Computed values

At the PET-OMAD-S (machine-learned potential) level, TaWC2 (Pmm2) (-1% biaxial strain in the (001) plane) shows an energy difference ΔE with respect to the unstrained lattice of 4.612 meV atom⁻¹ and an average in-plane stress (tensile positive) of -6.902 GPa.
At the PET-OMat-S (machine-learned potential) level, dhcp aluminum (P6_3/mmc) ((0001)-plane biaxial strain: +3%) shows an energy difference ΔE with respect to the unstrained lattice of 9.416 meV atom⁻¹ and an average in-plane stress (tensile positive) of 2.880 GPa.